Simulation summary

Formula	Symmetry	Method	Remark	Result
ScIn3O6	Cm	PW91	-	formation enthalpy -2.0 eV/atom
Cs2TiCl6	Fm-3m	PW91	without LO-TO splitting	highest phonon wavenumber at q = 0 (without LO–TO splitting) 321 cm⁻¹